Simulation summary

## Ba3In2WO9 (space group P-3m1)
r2SCAN results
volume: 14.5 Å³/atom

## hexagonal Ba₅Ru₂O₉Cl₂ (space group P6₃/mmc)
r2SCAN results
elastic constant (C11): 106 GPa
elastic constant (C12): 35.5 GPa
elastic constant (C13): 30.7 GPa
elastic constant (C33): 102 GPa
elastic constant (C44): 12.6 GPa

## tetragonal LaPd₇Bi₂ (space group I4/mmm)
r2SCAN results
states at the Fermi level per eV per atom of its element (La 5d): 0.38
states at the Fermi level per eV per atom of its element (La 4f): 0.024
states at the Fermi level per eV per atom of its element (Pd 4d): 0.16
states at the Fermi level per eV per atom of its element (Bi 6s): 0.046
states at the Fermi level per eV per atom of its element (Bi 6p): 0.49

## tetragonal BaSr₂Hf₂O₇ (space group I4/mmm)
r2SCAN with spin–orbit coupling results
valence spin splitting: 0.00 meV
valence spin splitting coefficient α: 0.00 eV Å
conduction spin splitting: 0.00 meV
conduction spin splitting coefficient α: 0.00 eV Å

## triclinic Ni₅Cu₂Zn₄ (space group P1̄)
r2SCAN results
states at the Fermi level: 0.57 per eV per atom

## rhombohedral LiNpSe₂ (space group R3̄m)
r2SCAN results
magnetisation: 0.47 T

## Mn4InAlC2 (space group P-6m2)
r2SCAN results
volume: 12.1 Å³/atom

## LaRhF6 (space group R-3)
r2SCAN results
electrons per atom (filled shells, La 5d): 0.8
band centre from the valence band top (filled shells, La 5d): -4.73 eV
electrons per atom (filled shells, La 4f): 0.2
band centre from the valence band top (filled shells, La 4f): -3.84 eV
electrons per atom (filled shells, Rh 4d): 7.0
band centre from the valence band top (filled shells, Rh 4d): -1.73 eV

## orthorhombic CaPtGaSn (space group Cmc2₁)
r2SCAN results
field gradient Vzz (Ca): 2.48 ×10²¹ V/m²
field gradient's asymmetry (Ca): 0.97
quadrupole coupling size (Ca): 2.45 MHz
highest NQR line (Ca): 0.472 MHz
field gradient Vzz (Ga): 7.52 ×10²¹ V/m²
field gradient's asymmetry (Ga): 0.00

## orthorhombic CsMgNpF₆ (space group Imma)
r2SCAN+U results
volume: 17.0 Å³/atom

## hexagonal Ru₃Ir (space group P6₃/mmc), 99Ru Mössbauer spectroscopy
r2SCAN results
isomer shift against Ru metal (Ru): -0.05 mm/s
quadrupole coupling (Ru): -0.04 mm/s
field gradient Vzz (Ru): -0.52 ×10²¹ V/m²
field gradient's asymmetry (Ru): 0.69

## NbMoGe (space group Pnma)
r2SCAN results
interband ε2 (3 eV): 19
interband ε2 (5 eV): 10

## monoclinic FrTi₂Cl₇ (space group P2₁/m)
r2SCAN+U+rVV10 results
nearest neighbours (Ti–Cl): 2.27 Å
nearest neighbours (Fr–Cl): 3.59 Å

## tetragonal ZrFeGa₅ (space group P4/mmm)
r2SCAN results
remark: metallic, and in good metals electrons carry most of the heat
bulk over shear modulus: 1.74
longitudinal sound speed: 5.06 km/s
transverse sound speed: 2.89 km/s
mean sound speed: 3.21 km/s
Debye temperature: 378 K
minimum lattice thermal conductivity: 0.94 W/(m K)

## triclinic NiCoV₄O₁₂ (space group P1)
r2SCAN+U results
elastic constant (C44): 30.6 GPa
elastic constant (C55): 34.8 GPa
elastic constant (C66): 34.9 GPa
elastic constant (C14): 0.2 GPa
elastic constant (C15): -0.8 GPa
elastic constant (C16): 1.0 GPa

## cubic Ca₃Ir₃Si₈ (space group F4̄3m)
r2SCAN results
states at Fermi level with spin-orbit coupling: 0.36 per eV per atom
cohesive energy with spin-orbit coupling: 5.08 eV/atom